First-principles data

Crystal  Symmetry  System  Functional  Theoretical largest gap near EF [eV]  Theoretical gap between the highest occupied and lowest unoccupied levels [eV]
ordered Sn₀.₅Ge₀.₂₅Si₀.₂₅O₂  C2  neutral Ge self-interstitial, 24-atom cell  PBE+D3  1.350  1.350